| Compound | Symmetry | Method | Mean density of states in a window of roughly ±0.4 eV centred on E$_{F}$ [states/eV per atom] |
|---|---|---|---|
| Rh$_{2}$Ag$_{2}$Cu$_{10}$TaAl | Fmm2, No. 42 | optB88-vdW | 0.606 |